DFT results

4H-SiC, Se_C, 4H structure, h site of the C sublattice, charge-neutral defect by HSE06 (partly with r²SCAN force constants) + T-matrix (remark: not checked against measurements; from a small supercell, whose images affect the defect strongly) => lowest resonance frequency of phonon scattering from scattering phase shifts, sharp and broad resonances alike 5.4 THz
m-ZrO2, (Ti_Zr + v_O) complex, charge -1, spin 1/2, on the O site with 3 Zr at a mean 2.09 Å, about C1 symmetry, nucleus: Zr with 6 O at 2.04 to 2.29 Å, 3.85 Å from the atom with the most spin by HSE06 hybrid DFT (remark: hardly checked against measurements for such a metal; the isotropic part is numerically unsure by about 3 MHz; the isotropic part lacks core polarization) => ⁹¹Zr hyperfine interaction tensor eigenvalue closest to zero 25.2 MHz, ⁹¹Zr hyperfine interaction tensor eigenvalue of second-largest magnitude 31.4 MHz, zirconium-91 principal hyperfine coupling (largest in magnitude) 40.3 MHz
MgZn7Se8 [F-43m], Ag on Zn's site, an ordered alloy, on the 4b site with 4 Se neighbours at a mean 2.47 Å by r²SCAN with HSE06 band edges + a polaron self-interaction correction (remark: less sure for a partly filled d or f shell; may be too deep; the host's gap may be too narrow; this method missed its lab check) => (0/1−) thermodynamic transition level above the valence band edge 0.81 eV, (0/1−) thermodynamic transition level below the conduction band edge 1.68 eV
bilayer of BiTeCl (Cl-Bi-Te from the bottom) on BiTeCl (Te-Bi-Cl from the bottom) sliding from AbC AcB to AbC BaC stacking, stacking notation starts at the bottom, capitals mark anions by rev-vdW-DF2 (remark: not checked against measurements) => cell parameter a (kept at the isolated-layer value) 4.250 Å, electrostatic potential step change (top − bottom, in vacuum) 91.9 mV, switchable 2D sheet polarization (half the size of the change in dipole per area normal to the plane) 0.407 pC/m, monolayer C11^2D 30.3 N/m, monolayer C12^2D 7.5 N/m
HfO2/SiO2 on (001) Si0.5Ge0.5 coherently strained to silicon, Si atom (bonded to 1 O at 1.65 Å, 1 Cl at 2.07 Å, 1 Si at 2.31 Å and 1 Ge at 2.32 Å; bonded to the added Cl; 0.8 Å into the Si0.5Ge0.5 from the Si0.5Ge0.5/SiO2 interface at the channel's upper face) at a Si dangling bond (backed by one Ge, one O and one Si) with added Cl (charge 0; 0.2 Å into the Si0.5Ge0.5 from the Si0.5Ge0.5/SiO2 interface at the channel's upper face) in a stack by HSE06 hybrid DFT (remark: one small model of the interface; the alloy is an ordered stand-in) => ground-state IAO charge of Si 0.85 e
hydrolytic cleavage of the silicon–carbon bond in SiF3-CH2CH2SiH3 (a molecular model for SiC or SiCO) by H3O⁺ in aqueous acid, with 3 extra explicit water molecules and 1 M etchant, via an associative route by r²SCAN-D4/SMD//B3LYP-D4 (remark: this method missed its lab check; probably too high, as the hydronium must stay beside the bond) => activation free energy at 25 °C (largest rise from the reactants or any earlier minimum) 161.1 kJ mol⁻¹, log10 of the per-bond transition state theory rate in s⁻¹ at 25 °C in 1 M etchant -15.4
interstitial H at the coincidence interface of C54 TiSi2(001) with N-terminated wurtzite AlN(000-1), 1 solute atom/0.79 nm², supercell matching 4:9 surface cells, rotation θ = 0.1°, ε(AlN) = 2.5%, 1.9%, with a < b < c by DFT (PBEsol) (remark: the same calculation in r2SCAN missed its lab check; an idealized interface, with no sites tried inside the AlN; on the faces it's nearly two separate defects; the conductor would break within itself first; the fracture surfaces are metastable; includes a transfer of charge that parted faces wouldn't have) => ΔW_sep per solute atom (Rice-Wang), solute on the AlN fracture surface, negative for embrittlement -2.22 eV
hydroxylated m-HfO2(-111) with 2.3 terminal and 2.3 bridging OH groups per nm², band of the Si-O stretch of O bonded to Hf and Si (one mode per cell) at the reacting site after the step O-H* + SiCl4 → O-SiCl3* + HCl, in-plane cell area of 1.3 nm² by DFT (PBEsol) (remark: not checked against measurements; the product may have lower forms; rough, from few k-points) => sum of the two in-plane components of the infrared intensity per cell 270 km/mol
argutite (GeO2), Cu_Ge, total magnetic moment 4 μB for q = +1 and 3 μB for q = 0 by DD-r²SCAN (remark: such values missed their lab check) => vertical emission energy for radiative capture of an electron by the defect in charge state +1 3.02 eV, vertical photoionization energy for hole emission from charge state +1 1.98 eV
(V_As + H) near the interface of cation-terminated In0.5Ga0.5As(001) with overlying Al2O3, 2.0 Å below interface 1 on the In0.5Ga0.5As side, top Al2O3/cation-terminated In0.5Ga0.5As(001) interface by HSE06 hybrid DFT (remark: one site in one model; the passivant doesn't stay bonded at the defect) => M_tot (spin) for charge state -2 0.00 Bohr magnetons, shortest bond length of the H atom, to O, charge state -2 0.974 Å, IAO partial charge on H (charge state -2) 0.37 e
Ti(CH3NCH2)(N(CH3)2)3 adsorbed on the (0001) surface of Ti5Si3 terminated by both Si and Ti by r²SCAN+rVV10//rev-vdW-DF2 (remark: the same calculation in rev-vdW-DF2 missed its lab check; run without spin, with rev-vdW-DF2's change with spin added; the program warned about an electronic state; some starts fell apart, so it may be short-lived) => formation energy (reference phases: Ti(s), CH4(g), NH3(g), H2(g)) 3.41 eV
hydrolysis of the Si–O bond in the SiO2 cluster model SiF3-OSi(OH)3 by H2O in aqueous solution, 6 additional explicit water molecules, pure water, associative mechanism by ωB97M-V/C-PCM//B3LYP-D4 (remark: this method missed its lab check) => activation free energy at 25 °C (largest rise from the reactants or any earlier minimum) 29.0 kJ mol⁻¹, log₁₀(k_TST/s⁻¹) per bond (pure H₂O, 25 °C) 7.7
Si0.5Ge0.5(100)(2×1) with two Cl per dimer (one on each atom), etch step (*Ge)(*Si)SiCl2 + HCl(g) → (*Ge)SiCl3 + *SiH (HCl breaking the Si-Si back bond; once the site has reacted with 1 HCl), simulation cell of 1.22 nm² by HSE06-D3(BJ)//r²SCAN+rVV10 with a ωB97M-V cluster correction (remark: r2SCAN+rVV10 missed its lab check on barriers; includes the strain of a crowded layer; one random arrangement of the alloy; other bonds change too) => activation energy from the adsorbed state 2.05 eV, relative TS energy (separated reactants = 0) 1.88 eV, back-reaction barrier 2.69 eV, overall energy barrier (largest rise from any state to a later one) 2.05 eV
initially bare tetragonal SrTiO3(001), SrO-ended, after adsorbing 5.0 HCl per nm², 1.21 nm² cell by r²SCAN+rVV10 (remark: a rebuilt layer, which a real surface needn't reach) => mean QTAIM (Bader) atomic charge of added H bonded to 1 O 0.58 e, average H-O distance for added H with 1 bonded O neighbors 0.975 Å
a-In-Zn-O (cation ratio In:Zn = 1:3), O atom (bonded to 2 In and 2 Zn; 2.52 Å from the defect) at an O vacancy (charge +2; the missing O was bonded to 1 In and 4 Zn; nearest metals Zn at 2.0 Å, Zn at 2.1 Å, Zn at 2.3 Å, In at 2.4 Å and Zn at 3.0 Å) by LAK on r²SCAN geometries (remark: such values missed their lab check; a learned potential made the glass; includes a lasting rearrangement of the glass) => ¹⁷O QCC (C_Q) 2.66 MHz
gas-phase ligand exchange Ni(CH2CHCH2)Cp + Al(N(CH3)2)3 → Ni(N(CH3)2)Cp + Al(CH2CHCH2)(N(CH3)2)2 by ωB97X-D3(BJ) => ΔS of reaction at 1 bar and 298 K 55.8 J/(mol K), zero-point vibrational energy contribution to the heat of reaction -6.4 kJ mol⁻¹
Si, Ti_i, charge 0, spin 1, about C3v symmetry, nucleus: Ti with 10 Si at 2.43 to 2.78 Å, part of the defect and with the most spin by HSE06 hybrid DFT (remark: the ground state is unsure) => spin density integrated over the atom's Voronoi cell 1.290 electrons, Ns↑ − Ns↓ in the atom's PAW sphere 0.011 electrons, local p-channel spin population (PAW-sphere projection) 0.014 electrons, atomic d spin population ρd (PAW sphere) 1.093 electrons
In-Ga-Zn oxide (amorphous, 1:4:1 metal atomic ratio), O atom (bonded to 1 In, 1 Ga and 1 Zn; 3.70 Å from the defect) at an O vacancy with one H 2.6 Å away (charge -1; as H on metal; the missing O was bonded to 1 In and 2 Ga; the metals nearest to the vacant site are Ga at 1.4 Å, In at 1.9 Å, Ga at 2.1 Å, Zn at 3.1 Å and Ga at 3.4 Å) by r2SCAN meta-GGA (remark: not checked against measurements; a learned potential made the glass; metals trap two of the electrons, and in HSE06 such forms are almost never as stable as charge +1; without the cell's charged background, about 0.2 eV higher per unit of positive charge; with the core hole its sign may differ) => initial-state O 1s core-level binding energy shift relative to the O average in the defect-free film -0.23 eV, O 1s binding energy shift without final-state effects, relative to the same atom in the absence of the defect -0.07 eV
GaP [F-43m], interstitial Ni at the P core of the 90° Shockley partial, Burgers vector 1/6⟨112⟩, line along ⟨110⟩, glide plane (111), core structure: glide set, with the double-period reconstruction, one defect per 15.4 Å of line by HSE06 on r²SCAN geometries (remark: not checked against measurements; includes the potential of a charged line, which depends on the cell) => charge transition level ε(0/-2) at the dislocation core, relative to the bulk VBM 0.94 eV
reaction Rh(Me-amd)(CO)2* → Rh(Me-amd)(CO)* + CO* on Rh(111) precovered with 10.2 H per nm², 1.57 nm² cell, Me-amd: N,N'-dimethylacetamidinate by harmonic transition-state theory on r²SCAN+rVV10//rev-vdW-DF2 (remark: the same calculation in rev-vdW-DF2 missed its lab check on clean surfaces' barriers; the slab's lower magnetic state isn't used; may be too fast, as any rise to the separated fragments isn't counted) => log10 of the reactive sticking coefficient at 300 °C, neglecting site blocking by the layer 0.0
transition state in the aqueous cleavage of the Ge-Ge bond of GeH2(GeH3)-GeH3 (a cluster model of germanium) by HF2⁻, 1 further explicit water, etchant at 1 mol/L, direct path with no adduct; at this point: 2 Ge-F bonds form, Ge-Ge breaks and H transfer by B3LYP-D4/C-PCM => Ge–Ge distance to the leaving group 3.918 Å, magnitude of the imaginary wavenumber 49 cm⁻¹
C-type Sc2O3, (Al_Sc + Zr_Sc) complex, minimum-energy configuration at every charge state by DD-r²SCAN (remark: not checked against measurements) => lowest principal value of the elastic dipole tensor for q = +1, EF = E_VBM (positive = expansive) -8.9 eV, middle principal elastic dipole moment at charge +1, Fermi level at VBM (sign convention: positive expands the crystal) -8.5 eV, largest elastic dipole eigenvalue at charge +1, Fermi energy at the valence-band maximum (positive if the lattice expands) -7.1 eV
reaction Cu(Me-amd)* → Cu(CH3NC(CH3)NCH2)* + H* on Al-terminated θ-CuAl2(001) precovered with 21.9 Cu per nm², 1.46 nm² cell, Me-amd: N,N'-dimethylacetamidinate by harmonic transition-state theory on r²SCAN+rVV10//rev-vdW-DF2 (remark: the same calculation in rev-vdW-DF2 missed its lab check on clean surfaces' barriers; the layer has a lower arrangement that the search missed; the surface itself rearranges; counts from the reactant's rearranged layer; the top may be too high, as its layer is in a higher form than the reactant's; the layer is metastable; may be too fast, as any rise to the separated fragments isn't counted) => log10 of the reactive sticking probability at 300 °C 0.0
bare θ-TaN(0001), ending in Ta, C atom (in C3H7O; bonded to 3 H and C; one of 2 alike) of reacted iPrOH (split into C3H7O (on Ta) and H (on Ta)), adsorbate coverage of 1.12 per nm² by PBEsol ΔSCF on r²SCAN+rVV10 geometries (remark: not checked against measurements; the surface is metastable, as it has a lower form; other products may be lower) => core-level C 1s binding-energy shift (relative to C bonded to 3 H and C in gaseous iPrOH, a mean over 2 such atoms, after adding the adsorbate-free surface's work function) -0.73 eV